Computed values

Crystal & Space group & System & Functional & Remark & Defect formation energy [eV] \\
\hline
NbCuSe2 & P63mc & neutral Nb vacancy, 32-atom cell, from the pure elements & GGA-PBEsol & - & 3.3 \\
La2Rh4AgAs3 & P-4m2 & neutral Ag-on-La antisite, 30-atom cell, from the pure elements & r²SCAN & - & 3.3 \\
HfPd$_2$In & P4/mmm, No. 123 & neutral In antisite on the Pd site, 32-atom supercell, elemental reference states & r²SCAN+D3(BJ)-ATM+SOC & doubtful: it includes the strain energy of another functional's geometry & 1.4 \\
Zr$_4$Bi$_3$ & I$\bar{4}$3d, No. 220 & neutral missing Bi atom, 28-site supercell, μ_Zr at the Zr-rich limit & r²SCAN+SOC & doubtful: it includes the strain energy of another functional's geometry & 0.9 \\
In$_4$NAs$_3$ & Amm2, No. 38 & neutral missing In atom (next to 2 N), 32-atom supercell, elemental reference states & HSE06 & doubtful: it includes the strain energy of another functional's geometry & 3.0 \\
Sr$_2$Ir$_4$InGe$_3$ & P$\bar{4}$m2, No. 115 & neutral missing Ir atom (site 1 of 3), 30-atom supercell, elemental reference states & HSE06 & doubtful: it includes the strain energy of another functional's geometry & 1.7 \\
KNa$_2$Au$_3$P$_2$ & R$\bar{3}$m, No. 166 & neutral K antisite on the Au site, 32-atom supercell, elemental reference states & r²SCAN & doubtful & 1.5 \\
potassium manganese chloride (KMnCl$_3$) & P2$_1$/m, No. 11 & neutral F in an interstitial position, 30-atom supercell, elemental reference states & HSE06 & not the ground state; doubtful: it includes the strain energy of another functional's geometry & -1.9 \\